Calculated properties

YAgIn in P-6m2 by r²SCAN => field gradient Vzz (Y) -3.06 ×10²¹ V/m², field gradient's asymmetry (Y) 0.00, field gradient Vzz (Ag) 13.9 ×10²¹ V/m², field gradient's asymmetry (Ag) 0.00, field gradient Vzz (In) 15.5 ×10²¹ V/m², field gradient's asymmetry (In) 0.00
Ca2LaPt2 in P21/m by r²SCAN => field gradient Vzz (La) 14.2 ×10²¹ V/m², field gradient's asymmetry (La) 0.09, quadrupole coupling size (La) 70.7 MHz, highest NQR line (La) 15.1 MHz
tetragonal BaCa$_{2}$Ag$_{2}$ in I4/mmm, #139 by r²SCAN => field gradient Vzz (Ba) 1.41 ×10²¹ V/m², field gradient's asymmetry (Ba) 0.00, quadrupole coupling size (Ba) 8.07 MHz, highest NQR line (Ba) 4.03 MHz, field gradient Vzz (Ca) 0.07 ×10²¹ V/m², field gradient's asymmetry (Ca) 0.00
Tl2Pd2O7 in Fd-3m by r²SCAN => field gradient Vzz (Tl) -20.0 ×10²¹ V/m², field gradient's asymmetry (Tl) 0.00
orthorhombic silica in C222$_{1}$, #20 by r²SCAN => field gradient Vzz (Si) 0.33 ×10²¹ V/m², field gradient's asymmetry (Si) 0.41
tetragonal FeRu$_{5}$Ga$_{4}$ in P4/mmm, #123 by r²SCAN => field gradient Vzz (Fe) 1.25 ×10²¹ V/m², field gradient's asymmetry (Fe) 0.47
tetragonal LaRuRh$_{2}$B in P4/mmm, #123 by r²SCAN => field gradient Vzz (La) -2.45 ×10²¹ V/m², field gradient's asymmetry (La) 0.00, quadrupole coupling size (La) 12.2 MHz, highest NQR line (La) 2.62 MHz, field gradient Vzz (Ru) -9.52 ×10²¹ V/m², field gradient's asymmetry (Ru) 0.00
monoclinic Pb$_{2}$Ga(SeO$_{3}$)$_{2}$BrF$_{2}$ in P2$_{1}$, #4 by r²SCAN => field gradient Vzz (Ga) -5.47 ×10²¹ V/m², field gradient's asymmetry (Ga) 0.35, quadrupole coupling size (Ga) 22.6 MHz, highest NQR line (Ga) 11.5 MHz, field gradient Vzz (Br) -2.54 ×10²¹ V/m², field gradient's asymmetry (Br) 0.93
monoclinic lead tetragermanate in C2, #5 by r²SCAN => field gradient Vzz (Pb) 21.9 ×10²¹ V/m², field gradient's asymmetry (Pb) 0.55
monoclinic K$_{2}$NaHgF$_{6}$ in P2$_{1}$/c, #14 by r²SCAN => field gradient Vzz (K) -0.99 ×10²¹ V/m², field gradient's asymmetry (K) 0.92, quadrupole coupling size (K) 1.44 MHz, highest NQR line (K) 0.815 MHz, field gradient Vzz (Na) -1.60 ×10²¹ V/m², field gradient's asymmetry (Na) 0.43
tetragonal Ag$_{4}$Zn$_{4}$In in I4/mmm, #139 by r²SCAN => field gradient Vzz (In) 3.39 ×10²¹ V/m², field gradient's asymmetry (In) 0.00, quadrupole coupling size (In) 63.2 MHz, highest NQR line (In) 10.5 MHz
tetragonal NiRh$_{2}$Cu in I-4m2, #119 by r²SCAN => field gradient Vzz (Ni) -0.35 ×10²¹ V/m², field gradient's asymmetry (Ni) 0.15, quadrupole coupling size (Ni) 1.37 MHz, highest NQR line (Ni) 0.686 MHz, field gradient Vzz (Cu) 1.49 ×10²¹ V/m², field gradient's asymmetry (Cu) 0.04
Mn4O7F in P21 by r²SCAN+U => field gradient Vzz (F) -10.5 ×10²¹ V/m², field gradient's asymmetry (F) 0.86
ζ-Mn2N in Pbcn by r²SCAN => field gradient Vzz (Mn) -6.18 ×10²¹ V/m², field gradient's asymmetry (Mn) 0.60, quadrupole coupling size (Mn) 49.3 MHz, highest NQR line (Mn) 13.9 MHz, field gradient Vzz (N) 0.80 ×10²¹ V/m², field gradient's asymmetry (N) 0.44
ScHf3Ge4 in Pm by r²SCAN => field gradient Vzz (Sc) 0.80 ×10²¹ V/m², field gradient's asymmetry (Sc) 0.32, quadrupole coupling size (Sc) 4.28 MHz, highest NQR line (Sc) 0.907 MHz
YCoH4 in Cmcm by r²SCAN => field gradient Vzz (Y) 4.42 ×10²¹ V/m², field gradient's asymmetry (Y) 0.01, field gradient Vzz (Co) 5.34 ×10²¹ V/m², field gradient's asymmetry (Co) 0.01, quadrupole coupling size (Co) 54.3 MHz, highest NQR line (Co) 11.6 MHz
BaCu4F12 in Im-3m by r²SCAN => field gradient Vzz (Ba) 2.81 ×10²¹ V/m², field gradient's asymmetry (Ba) 0.00, quadrupole coupling size (Ba) 16.0 MHz, highest NQR line (Ba) 8.01 MHz, field gradient Vzz (Cu) -14.2 ×10²¹ V/m², field gradient's asymmetry (Cu) 0.03
tetragonal YNiRu$_{2}$C in P4/mmm, #123 by r²SCAN => field gradient Vzz (Y) -2.20 ×10²¹ V/m², field gradient's asymmetry (Y) 0.00, field gradient Vzz (Ni) 4.16 ×10²¹ V/m², field gradient's asymmetry (Ni) 0.00, quadrupole coupling size (Ni) 16.3 MHz, highest NQR line (Ni) 8.14 MHz
orthorhombic lead bromide iodide in Pnma, #62 by r²SCAN+rVV10 => field gradient Vzz (Pb) 6.25 ×10²¹ V/m², field gradient's asymmetry (Pb) 0.05, field gradient Vzz (I) -25.5 ×10²¹ V/m², field gradient's asymmetry (I) 0.08, quadrupole coupling size (I) 424 MHz, highest NQR line (I) 127 MHz
tetragonal MnPd$_{14}$Au in P4/mmm, #123 by r²SCAN => field gradient Vzz (Mn) -0.65 ×10²¹ V/m², field gradient's asymmetry (Mn) 0.00, quadrupole coupling size (Mn) 5.16 MHz, highest NQR line (Mn) 1.55 MHz
monoclinic ZnIn$_{5}$Ga in C2/c, #15 by r²SCAN => field gradient Vzz (Zn) 3.03 ×10²¹ V/m², field gradient's asymmetry (Zn) 0.72, quadrupole coupling size (Zn) 8.94 MHz, highest NQR line (Zn) 2.48 MHz, field gradient Vzz (Ga) -5.47 ×10²¹ V/m², field gradient's asymmetry (Ga) 0.28
tetragonal Cr$_{2}$As in P4/nmm, #129 by r²SCAN => field gradient Vzz (As) 4.70 ×10²¹ V/m², field gradient's asymmetry (As) 0.73, quadrupole coupling size (As) 35.4 MHz, highest NQR line (As) 19.2 MHz
hexagonal FrCeS$_{2}$ in P6$_{3}$/mmc, #194 by r²SCAN+rVV10 => field gradient Vzz (Fr) -38.7 ×10²¹ V/m², field gradient's asymmetry (Fr) 0.00, field gradient Vzz (S) 0.30 ×10²¹ V/m², field gradient's asymmetry (S) 0.00, quadrupole coupling size (S) 0.510 MHz, highest NQR line (S) 0.255 MHz
VWAs4 in Cm by r²SCAN => field gradient Vzz (V) -2.66 ×10²¹ V/m², field gradient's asymmetry (V) 0.80, quadrupole coupling size (V) 3.35 MHz, highest NQR line (V) 0.669 MHz, field gradient Vzz (W) 14.0 ×10²¹ V/m², field gradient's asymmetry (W) 0.98